{"compound": "RuGeO4", "space_group": "Cmmm", "method": "PBEsol", "remark": "without LO-TO splitting", "highest phonon wavenumber at q = 0 (without LO–TO splitting) [cm⁻¹]": 780}
{"compound": "CoCu", "space_group": "P6₃/mmc", "method": "PBE", "remark": "without LO-TO splitting", "highest phonon wavenumber at q = 0 (without LO–TO splitting) [cm⁻¹]": 270}